Computed values

HSE run on Sr2ZnSbS5 (space group Cmc21, No. 36) finished: computed band gap = 0.00 eV
HSE run on K3Al2(AsO4)3 (space group Pna21, No. 33) finished: computed band gap = 5.37 eV